Simulation summary

[r2SCAN] Ca3LaGe2 [Pmc21]: incompressibility = 42 GPa